Calculated properties

TaW5As6 (Amm2) was studied in r²SCAN, where its calculated VBM–CBM gap equals 0.00 eV.
Neutral interstitial copper in monoclinic lanthanum niobium oxide (LaNbO4) (P2/c) (24-atom simulation cell) was studied in r²SCAN (remark: doubtful: the run may have ended in a false, metastable or unconverged electronic or spin state), where its calculated electronic gap between occupied and empty levels equals 0.000 eV.
Within LDA, orthorhombic KRbTiBrCl5 (Imm2) (remark: doubtful: it includes the strain energy of another functional's geometry) is found to have a heat of formation of -1.95 eV/atom.
A substitutional bismuth impurity at the tin site in tetragonal strontium tin oxide (Sr2SnO4) (P4_2/ncm) (1/4 substitution) was studied in TM (remark: doubtful: it includes the strain energy of another functional's geometry), where its substitution energy equals 3.17 eV.
Within r²SCAN+SOC, a (11-20) slab of rhombohedral Ti2Mo3 intermetallic (R-3m) (8.8 Å slab) is found to have a DOS within ~0.2 eV of EF of 0.923 states/eV per atom.
Within r²SCAN-L, cubic barium iridium manganese oxide (Ba2IrMnO6) (Fm-3m) is found to have a maximum atom-resolved spin moment of 3.328 μ_B.
Within GGA-PBEsol, a neutral Rh-on-Ir antisite in Mg4IrRhSn2 (P-6m2) (32-atom cell, from the pure elements) is found to have a formation energy E_f of -0.23 eV.
Within r²SCAN, a neutral platinum-site vacancy (site 4 of 5) in tetragonal RuPt12Pd3 intermetallic (P4/mmm) (32-atom simulation cell) is found to have a mean outward NN displacement Δr around the defect of -0.044 Å and a maximum displacement of a host atom from its unrelaxed position of 0.126 Å.
Within LDA, a (001) slab of orthorhombic Sc3SeS2 (Immm) (5.6 Å slab) is found to have a vacuum work function of 3.15 eV.
Within r²SCAN, a (11-20) slab of rhombohedral Ag6Cu intermetallic (R-3) (3.7 Å slab) is found to have a vacuum work function of 4.35 eV.
A (001) slab of orthorhombic Ni3Sn intermetallic (Pmmn) (9.0 Å slab) was studied in r²SCAN, where its vacuum work function equals 4.71 eV.
Within r²SCAN+D3(BJ)-ATM, a (10-10) slab of hexagonal lanthanum aluminum telluride (La6AlTe2) (P-62m) (7.5 Å slab) is found to have a calculated VBM–CBM gap of 0.00 eV.